Q: What does r2SCAN+rVV10 give for Ge2SiH [P1]?
A: The minimum energy separation to the next conduction band for states near the CBM is 0.09 eV and the minimum splitting between the top two valence bands near the VBM is 0.01 eV.

Q: What does r2SCAN+rVV10 give for Bi3O2S3 [I4/mmm]?
A: The minimum energy separation to the next conduction band for states near the CBM is 0.00 eV, the minimum splitting between the top two valence bands near the VBM is 0.16 eV and the average in-plane hole effective mass is 0.72 m0.

Task: estimate the DFT (r2SCAN) result for Tl2FeIF4 [Amm2].
Answer: minimum energy separation to the next conduction band for states near the CBM 0.22 eV and minimum splitting between the top two valence bands near the VBM 0.05 eV

Task: estimate the r2SCAN+rVV10 result for HfZrSeS5 [Pm].
Answer: minimum energy separation to the next conduction band for states near the CBM 0.55 eV, minimum splitting between the top two valence bands near the VBM 0.37 eV and avg. intralayer electron eff. mass 0.18 m0